According to rev-vdW-DF2//r2SCAN+rVV10, the reaction H2Se(g) → SeH* + H* (dissociative adsorption) at the two atoms of one dimer (bare Si and bare Si) on otherwise chlorine-covered silicon (001)-(2×1) surface (2.36 nm² supercell) (remark: not checked against measurements) has an adsorption energy before reaction, E(adsorbed) − E(separated) of -1.18 eV and an E(product) − E(separated reactants) of -2.67 eV.